First-principles data

Q: What does r²SCAN give for CsHO (Cmc21)?
A: The computed band gap is 4.53 eV.

Task: estimate the HSE result for Mg6In2N (Fm-3m).
Answer: lowest optical-branch frequency at the BZ center (negative for an imaginary mode) 87.95 1/cm